| crystal | system | theory | remark | E(+1/0) − EV(β-Ga2O3) [eV] |
|---|---|---|---|---|
| missing O atom near the interface of noncrystalline Al2O3 with the β-Ga2O3(-201) surface | layer: amorphous Al2O3, distance from interface 2: 5.4 Å, bonded atoms: 3 Al | HISS | one site in one model; a metastable level in HSE06; not converged with the cell's size; the same calculation in HSE06 missed its lab check | 4.79 |